DFT results

## amorphous InGaZnO4, O atom (neighbours Ga at 1.90 Å (which has 4 O), Zn at 2.14 Å (4 O), In at 2.18 Å (4 O), Zn at 2.22 Å (4 O); 2.51 Å from the defect) at an O vacancy (charge +2; the missing O was bonded to 1 Ga and 3 Zn; nearest metals Zn at 2.1 Å, Zn at 2.1 Å, Ga at 2.1 Å, Zn at 2.3 Å and Ga at 3.1 Å), 1 eV broadening, energy scale calibrated to ZnO's measured peak
r²SCAN with a full core hole results
remark: not checked against measurements; a learned potential made the glass
oxygen K-edge photoabsorption cross section at peak 1 of 3: 1.25 Mb
O K-edge XAS intensity at the top of peak 2 of 3 (as a cross section): 0.89 Mb
O K-edge XAS peak height (absolute cross section, 3rd of 3 peaks): 0.45 Mb

## amorphous InGaO_x (In/Ga = 1/1), O atom (neighbours Ga at 1.81 Å (which has 4 O), Ga at 1.83 Å (4 O), In at 2.19 Å (6 O); 1.63 Å from the defect) at an O vacancy (charge +2; the missing O was bonded to 1 In and 3 Ga; nearest metals In at 2.0 Å, Ga at 2.3 Å, Ga at 2.5 Å, Ga at 2.6 Å and Ga at 2.9 Å), broadening width 1 eV, energies corrected to reproduce the experimental peak in ZnO
r²SCAN with half a core hole results
remark: not checked against measurements; a learned potential made the glass
oxygen K-edge photoabsorption cross section at peak 1 of 6: 0.94 Mb
O K-edge XAS intensity at the top of peak 2 of 6 (as a cross section): 1.00 Mb
O K-edge XAS peak height (absolute cross section, 3rd of 6 peaks): 0.63 Mb
O K-edge NEXAFS peak height (absolute cross section, 4th of 6 peaks): 0.60 Mb
O K-edge NEXAFS peak height (absolute cross section, 5th of 6 peaks): 0.61 Mb
O K-edge NEXAFS peak height (absolute cross section, 6th of 6 peaks): 0.63 Mb